Simulation summary

HSE gives Cu₄Ga₃BTe₈ (space group C2, no. 5) a theoretical band gap of 1.50 eV.